Computed values

DFT-r2SCAN predicts that orthorhombic RhYGe (No. 62) has a nearest neighbours (Rh–Ge) of 2.54 Å and a nearest neighbours (Y–Ge) of 2.99 Å.
DFT-r2SCAN predicts that hexagonal Ga₃Sc₁₀Te₃ (No. 189) has an elastic constant (C11) of 157 GPa, an elastic constant (C12) of 59.9 GPa, an elastic constant (C13) of 38.0 GPa, an elastic constant (C33) of 130 GPa and an elastic constant (C44) of 51.9 GPa.
DFT-r2SCAN predicts that tetragonal SnCu₂Hf₂ (No. 127) has a calculated band gap of 0.00 eV.
DFT-r2SCAN gives BaSr14Ca (P4/mmm) an electrons per atom (filled shells, Ba 5p) of 6.0 and a band centre from the Fermi level (filled shells, Ba 5p) of -14.62 eV.
DFT-r2SCAN predicts that Mo3PdN (Pm-3m) has a unscreened plasma energy of free electrons of 5.73 eV, a lowest plasmon of 11.79 eV, a plasmonic quality −ε1/ε2 at 633 nm of 0.03, a sunlight absorbed by an opaque piece of 33 %, a daylight through a 10 nm film of 15 % and a mean interband ε2 from 800 to 2500 nm of 49.
DFT-r2SCAN predicts that trigonal GaMoTaC (No. 164) (remark: metallic, and in good metals electrons carry most of the heat) has a bulk over shear modulus of 1.92, a longitudinal sound speed of 5.69 km/s, a transverse sound speed of 3.16 km/s, a mean sound speed of 3.52 km/s, a Debye temperature of 438 K and a minimum lattice thermal conductivity of 1.2 W/(m K).
DFT-r2SCAN predicts that orthorhombic PuU₂N₃ (No. 71) has a nearest neighbours (U–N) of 2.40 Å and a nearest neighbours (Pu–N) of 2.46 Å.
DFT-r2SCAN predicts that Gd (Fm-3m) has a mean Bader charge (Gd) of 0.00 e.
DFT-r2SCAN gives orthorhombic RuW₅V₆ (No. 71) a mean Bader basin volume (V) of 10.0 Å³, a mean Bader basin volume (W) of 18.5 Å³ and a mean Bader basin volume (Ru) of 18.6 Å³.
DFT-r2SCAN gives trigonal AlHf₃CN (No. 164) an absorption of a small sphere in water (400 to 700 nm) of 15 μm²/μm³ and an absorption of a small sphere in water (700 to 1350 nm) of 5.5 μm²/μm³.
r2SCAN+rVV10 gives triclinic LiC₅H₃O₄N₂·H₂O (No. 1) an electron mass within layers of 2.6 m_e, an electron density of states mass of 5.8 m_e, an effective density of conduction states at 300 K of 3.5e+20 per cm³, a distance to the next conduction band of 1.84 eV, a hole mass of 7.9 m_e and a hole mass within layers of 7.8 m_e.
DFT-HSE06 gives triclinic C₂₈H₃₄N₈O₄Se₂ (No. 2) a calculated band gap of 3.13 eV.